Calculated properties

Q: What does HISS give for the (11$\bar{2}$0) face of rhombohedral BaMg$_{2}$Zn$_{2}$Ge$_{2}$ (space group R$\bar{3}$m) (8.9 Å thick) (remark: doubtful: this k-mesh is coarse for a metal)?
A: The work function φ is 3.40 eV.

Q: What does HSE06 give for cubic SrTiO$_{3}$?
A: The computed largest gap near E$_{F}$ is 3.309 eV and the computed HOMO-LUMO gap is 3.309 eV.
As measured, it has a band gap of 3.1 eV (perovskite, indirect).